Computed values

Calculations on a vacuum-separated HfO2 (011) slab containing 8 cation planes and constructed from the non-centrosymmetric orthorhombic structure (space group Pca2_1) (polar c direction, ε∥ = +1.5% (biaxial), each 38 Å² cell carrying 1 extra OH⁻ on its positive surface and 1 extra H⁺ on its negative surface) with HSE06 on r²SCAN+rVV10 geometries (remark: not checked against measurements; sensitive to the arrangement of H) yield a difference in vacuum energy level, positively poled face minus negatively poled face of 1.75 eV and an ionization potential change ΔI compared with the bare slab (bulk valence band top to vacuum level, both faces averaged) of 0.53 eV.
Calculations on a free-standing (001) film of 6 cation layers cut from polar orthorhombic (Pca21) Hf0.5Zr0.5O2 (polar axis c, Hf and Zr in alternate planes, 1×2 cell, with 2 × (OH⁻ added on the positive face and H⁺ added on the negative face) per 53 Å² cell) with r²SCAN+rVV10 (remark: not checked against measurements; sensitive to the arrangement of H) yield a difference in vacuum energy level, positively poled face minus negatively poled face of 0.95 eV.